DFT results

AgSbTi2O6 [R3], -2.25% biaxial strain in the (0001) plane, other dimensions held by LDA+U (remark: doubtful: it relaxed to a cell whose proportions differ from the given one's by over 8%) -> electron effective mass 1.13 m_e
Sn5ZnO6 [Pmm2], -1% uniaxial strain along [010] by PBE+D3(BJ) -> electron effective mass 0.48 m_e
gamma-P3N5, -1.2% biaxial strain in the (001) plane by PBE+D3(BJ) -> electron effective mass 0.94 m_e
Bi2WO6 [Aea2], +1.6% uniaxial strain along [001], other dimensions held by PBEsol (remark: doubtful) -> electron effective mass 1.93 m_e